CH₃C(CH₂)CH₃* + O* -> CH₃C(CH₂)CH₂* + OH* on Mo (110)
functional: r²SCAN+rVV10//rev-vdW-DF2
remark: the same calculation in rev-vdW-DF2 missed its lab check
activation barrier from the separately adsorbed reactants: 1.25 eV

reaction WCp2* + O* → W(cyclo[CCHCHCHCH])(Cp)* + OH* on W(110)
functional: r²SCAN+rVV10//rev-vdW-DF2
remark: the same calculation in rev-vdW-DF2 missed its lab check
activation barrier from the separately adsorbed reactants: 1.86 eV

C₂H₅* + O* -> C₂H₄* + OH* on Ir (211)
functional: RPBE//rev-vdW-DF2
activation barrier from the separately adsorbed reactants: 1.47 eV

CH₂C(C)CH* + O* -> CH₂C(C)C* + OH* on Ru (0001)
functional: RPBE//rev-vdW-DF2
activation barrier from the separately adsorbed reactants: 1.94 eV

the reaction Rh(acac)(CO)2* + H* → Rh(CO)2* + Hacac* on Rh(111), Hacac: acetylacetone (enol), acac: acetylacetonate
functional: optB88-vdW//rev-vdW-DF2
remark: the same calculation in rev-vdW-DF2 missed its lab check; the saddle is only one stage's, and another may be higher; DFT didn't follow the whole path
activation barrier from the separately adsorbed reactants: 1.30 eV

reaction NiCl2* + SiI3* → NiCl* + SiClI3* on Ni-terminated δ-Ni2Si(100) (axes b < a < c)
functional: optB88-vdW//rev-vdW-DF2
remark: the same calculation in rev-vdW-DF2 missed its lab check; the path may rise further; only an estimate, as no saddle converged; further bonds break past the saddle; the top lies below the separated reactants or products
activation barrier from the separately adsorbed reactants: 1.02 eV

Ti(CH₃)₂Cl₂* + H* → Ti(CH₃)Cl₂* + CH₄* over the Al-terminated γ-TiAl (110) surface
functional: rev-vdW-DF2
remark: this method missed its lab check
activation barrier from the separately adsorbed reactants: 1.46 eV

reaction TiF4* + Si* → TiF3* + SiF* on Si-terminated C54-TiSi2(111) precovered with 8.8 Si per nm², 1.36 nm² surface supercell
functional: RPBE//rev-vdW-DF2
remark: the barrier may be too low, as DFT didn't follow the whole path; DFT didn't follow the whole path
activation barrier from the separately adsorbed reactants: 0.62 eV
reverse activation barrier from the separately adsorbed products: 0.49 eV

the reaction TaF5* + Al* → TaF4* + AlF* on Al-terminated Al3Ta(110)
functional: rev-vdW-DF2
remark: this method missed its lab check
activation barrier from the separately adsorbed reactants: 0.65 eV

reaction of adsorbed NH₃ with adsorbed F to form adsorbed NH₂ and HF on the N-terminated (101̄1) surface of ε-TaN
functional: optB88-vdW//rev-vdW-DF2
remark: the same calculation in rev-vdW-DF2 missed its lab check; the saddle has no imaginary mode on a rigid slab; a reactant or product has no intact minimum
activation barrier from the separately adsorbed reactants: 2.07 eV

AlH(CH₃)₂* + RhF₆* -> AlH(CH₃)₂F* + RhF₅* on Al/Rh-terminated RhAl (110)
functional: RPBE//rev-vdW-DF2
remark: a bond is so stretched that an adsorbate may be little more than its pieces; only an estimate, as no saddle converged
activation barrier from the separately adsorbed reactants: 0.49 eV

reaction Ti(N(CH3)2)* + H* → Ti* + HN(CH3)2* on N/Ti-terminated TiN(100)
functional: r²SCAN+rVV10//rev-vdW-DF2
remark: the same calculation in rev-vdW-DF2 missed its lab check; the saddle is only one stage's, and another may be higher; DFT didn't follow the whole path
activation barrier from the separately adsorbed reactants: 1.59 eV